Simulation summary

r²SCAN+D3(BJ)-ATM predicts that a neutral Se monovacancy (VSe) (site 2 of 2) in trigonal Pt3S2Se4 [P-3m1, No. 164] (36-atom supercell, elemental reference states) (remark: doubtful: it includes the strain energy of another functional's geometry) has a formation energy of 1.97 eV.